{"formula": "Fe6BSiGe", "sg": "P-6", "xc": "r2SCAN-L", "remark": "doubtful: it includes the strain energy of another functional's geometry", "energy of mixing from Fe6BGe2 and Fe6BSi2 in the P-62m structure [meV/atom]": -1.031}